Calculated properties

| Crystal | Theory | Remark | Fluorine-silicon distance in the activated complex (bond being broken) [angstrom] | Magnitude of the imaginary frequency at the transition state in the rigid-slab approximation [cm^-1] | net Bader charge of the adsorbate at the transition state [e] | ZPE correction to the forward barrier [eV] |
|---|---|---|---|---|---|---|
| the reaction SiH3F* → SiH3* + F* on Si/Ti-terminated Ti5Si3(0001) | rev-vdW-DF2 | the program warned about an electronic state; it probably has a faster way to split | 2.13 | 166 | -1.16 | -0.04 |